Computed values

Formula; Symmetry; Method; Theoretical band gap [eV]
KC4H4O5N2SF·H2O; P-1, No. 2; GW (G₀W₀@r²SCAN); 7.84